DFT results

| formula | case | method | result |
|---|---|---|---|
| hexagonal boron nitride | Mg_B–C_B center, at the measured lattice, charge +1, spin 1/2, about C1 symmetry, nucleus: N with 3 B at 1.44 to 1.45 Å, 2.41 Å from the atom with the most spin | PBEsol on HSE06 geometries | isotropic ¹⁴N hyperfine coupling a 5.50 MHz; axial ¹⁴N hyperfine coupling b (A∥ = a + 2b) 2.20 MHz; quadrupole coupling eQVzz/h of ¹⁴N 0.29 MHz; net spin on the atom (in its Voronoi cell) 0.037 electrons |
| wurtzite aluminium nitride | O_N–Li_Al center, charge 0, spin 1/2, about Cs symmetry, nucleus: N with 3 Al at 1.89 Å and 1 Li at 2.35 Å, with the most spin | DD-PBE0 on HSE06 geometries | isotropic ¹⁴N hyperfine coupling a 20.5 MHz; axial ¹⁴N hyperfine coupling b (A∥ = a + 2b) 34.3 MHz; quadrupole coupling eQVzz/h of ¹⁴N 5.43 MHz; net spin on the atom (in its Voronoi cell) 0.734 electrons |
| hexagonal gallium(III) nitride | Ru_Ga, charge +2, spin 1/2, about Cs symmetry, nucleus: N with 1 Ru at 1.88 Å and 3 Ga at 2.02 to 2.07 Å, 1.88 Å from the atom with the most spin | DFT-HSE06 | isotropic ¹⁴N hyperfine coupling a 0.45 MHz; axial ¹⁴N hyperfine coupling b (A∥ = a + 2b) 4.18 MHz; quadrupole coupling eQVzz/h of ¹⁴N 1.38 MHz; field-gradient asymmetry η 0.48; net spin on the atom (in its Voronoi cell) 0.060 electrons; net s spin on the atom (in its PAW sphere) 0.001 electrons |